Calculated properties

## nitrided SiO2 on Si0.75Ge0.25(110) strained to Si, Si atom (bonded to 3 Si at 2.33 to 2.37 Å and 1 Ge at 2.43 Å; 2.8 Å into the Si0.75Ge0.25 from the interface) in a stack
PBEsol ΔSCF on HSE06 geometries results
remark: atoms' shifts narrowly missed their lab check; one small model of the interface; the frozen core made Si's shifts 12% too large in test molecules
Si 2p chemical shift from the average binding energy in the bulk-like region of the Si0.75Ge0.25: -0.04 eV
initial-state contribution to the Si 2p core-level shift relative to the mean line inside the Si0.75Ge0.25: -0.10 eV
final-state screening component of the Si 2p XPS shift from the mean line in the bulk-like region of the Si0.75Ge0.25: 0.06 eV

## isolated Ne⁰–Zr⁰ atom pair, lowest electronic state found, relative to the separate atoms
scalar-relativistic LDA results
remark: not checked against measurements
pair potential V(r) at r = 0.2 Å: 7632.0 eV
pair potential V(r) at r = 0.25 Å: 4774.8 eV
pair potential V(r) at r = 0.3 Å: 3117.2 eV
pair potential V(r) at r = 0.35 Å: 2121.2 eV
pair potential V(r) at r = 0.4 Å: 1501.7 eV
pair potential V(r) at r = 0.45 Å: 1099.8 eV

## the reaction CH2* → CH* + H* on Rh(111)
harmonic transition-state theory on rev-vdW-DF2 results
remark: this method missed its lab check on barriers
base-10 logarithm of the forward reaction rate constant in s⁻¹ at 200 °C: 12.9
base-10 logarithm of the forward reaction rate constant in s⁻¹ at 300 °C: 13.0
base-10 logarithm of the forward reaction rate constant in s⁻¹ at 400 °C: 13.0
lg(k_rev/s⁻¹) at 300 °C, site-normalised, unit coverages: 7.5

## a-Al2O3 with an OH site density of 7.2 sites/nm², reaction PH2(tBu) → C4H10P* + H* (by P-H scission, with the H going to the surface's O; PH2(tBu) = (tert-butyl)phosphine), 1.11 nm² cell
r2SCAN+rVV10 results
remark: this method missed its lab check on barriers; a lower path may exist; one patch of a glass that a learned potential made; the slab has a lower form
reaction barrier from the adsorbed state: 1.76 eV
transition-state energy referenced to the reactants at infinite separation: 0.82 eV

## 4H-SiC (space group P6₃mc) with 1.56% of the C atoms replaced by Al (7.6×10²⁰ cm⁻³), periodic array of neutral dopants, site beside 4 Si (hexagonal), at the undoped r2SCAN lattice, site symmetry 3m, no spin-orbit coupling
HSE06 on r2SCAN geometries results
remark: not checked against measurements; another form is close in energy, and other methods may prefer it
calculated mean energy of the lowest minority-spin impurity band in the gap (above the valence band edge): 1.08 eV
calculated bottom of the lowest minority-spin impurity band in the gap (above the valence band edge): 1.04 eV
calculated top of the lowest minority-spin impurity band in the gap (above the valence band edge): 1.09 eV
occupancy of the lowest minority-spin impurity band in the band gap: 100 %
share on Al of the lowest minority-spin impurity band in the gap: 20 %
contribution of the neighbors of Al to the lowest minority-spin impurity band in the gap: 31 %

## δ-Ni2Si(100) slab (cell axes b < a < c) with Ni termination and a NH3 adsorbate layer, 1.05 nm² cell
RPBE//rev-vdW-DF2 results
remark: not checked against measurements; the program warned about an electronic state
average E_ads at 7.6 adsorbates/nm², negative for exothermic adsorption: -0.11 eV

## isolated Ga⁰–Au⁰ atom pair, lowest electronic state found, classical scattering by the repulsive part of the potential, by centre-of-mass energy
scalar-relativistic ωB97M-V results
remark: not checked against measurements
transport cross-section σtr at E = 100 eV: 4.73 Å²
transport cross-section σtr at E = 300 eV: 3.07 Å²
transport cross-section σtr at E = 1000 eV: 1.72 Å²
transport cross-section σtr at E = 3000 eV: 0.963 Å²

## monoclinic InGaZnO4 (P2/m), Ga–N defect pair (Ga_Zn–N_O), Ga and Zn ordered in rows, charge +1, spin 1/2, on the O site with 2 Ga and 2 Zn at a mean 2.03 Å, about Cs symmetry, nucleus: In with 6 O at 2.14 to 2.22 Å, 3.22 Å from the atom with the most spin
DFT-HSE06 results
remark: the isotropic part lacks core polarization
¹¹⁵In isotropic hyperfine constant: -22.1 MHz
b(¹¹⁵In) (A∥ = a + 2b): -0.33 MHz

## aqueous cleavage of the B-O bond of B(OH)2-OSi(OH)3 (a cluster model of borosilicate glass) by HF with H3PO4, 3 further explicit waters, etchant at 1 mol/L, its parts already together, associative path
ωB97M-V/SMD//B3LYP-D4 results
remark: this method missed its lab check
gas-phase electronic contribution to the activation free energy at 25 °C: -98.5 kJ/mol
continuum solvation correction ΔΔG_solv to the free-energy barrier at 25 °C: 68.0 kJ/mol
zero-point vibrational energy (ZPVE) contribution to the Gibbs energy of activation at 25 °C: 16.8 kJ/mol
thermal enthalpy component of the free energy barrier at 25 °C: -6.4 kJ/mol
-TΔS term in the Gibbs free energy barrier at 25 °C: 70.4 kJ/mol

## cubic TiC (Fm-3m), interstitial Pt (Pt_i) diffusion
DFT-r2SCAN results
remark: not checked against measurements
migration barrier in all three dimensions: 2.92 eV
formation energy of the highest transition state for Pt migration, referenced to bulk Pt: 9.85 eV
energy of the true interstitial relative to the lowest-energy configuration, in which it occupies a host site: 2.76 eV
diffusion barrier between interstitial sites, excluding paths that rest on a host atom's site: 0.66 eV

## amorphous InGaZnO_x (In/Ga/Zn molar ratio 1/1/2), In atom (bonded to 5 O; 2.55 Å from the defect) at an O vacancy (charge +2; the missing O was bonded to 2 In and 2 Zn; nearest metals Zn at 1.7 Å, In at 2.6 Å, Ga at 3.0 Å, Zn at 3.1 Å and Zn at 3.2 Å)
DFT-r2SCAN results
remark: not checked against measurements; a learned potential made the glass; includes a lasting rearrangement of the glass; without the cell's charged background, about 0.2 eV higher per unit of positive charge; with the core hole its sign may differ
In 1s XPS binding energy shift (initial-state approximation) referenced to the mean of all In sites in the defect-free film: 0.72 eV
defect-induced initial-state shift in the In 1s binding energy of the same atom: 0.91 eV

## amorphous GaZnO_x (Ga/Zn = 5/1), O atom (bonded to 3 Ga at 1.89 to 2.00 Å), defect-free, quenched sample 1
HSE06 on r2SCAN geometries results
remark: such values missed their lab check; a learned potential made the glass
oxygen-17 quadrupolar coupling C_Q: 5.83 MHz